DFT results

We ran r²SCAN on interstitial C at the Σ3 (112)[1-10] STGB in fluorite CoSi2 (one solute per 1.04 nm² of boundary area) (remark: not checked against measurements; it's nearly two separate defects in one place) and found that its segregation energy from its most stable form, which pushes one Co off its site into an interstice, in bulk CoSi2 (negative if bound) (most stable site) is -0.71 eV.

When interstitial N at the coincidence interface of Si-terminated CoSi2(111) with Ti(0001) (most stable interstitial site, one solute atom per 0.86 nm², matched at 7:12 surface cells, rotated by 10.9°, Ti strained by -2.2% and -2.2%) is calculated with r²SCAN (remark: not checked against measurements; an idealized interface, with no sites tried inside the Ti; the partner has distorted; it has slipped into the other material's first layer; the host has moments that may be an artifact; the interface was relaxed in a higher electronic state), the segregation energy from its most stable form, which pushes one Co off its site into an interstice, in bulk CoSi2 (negative if bound) is -5.45 eV.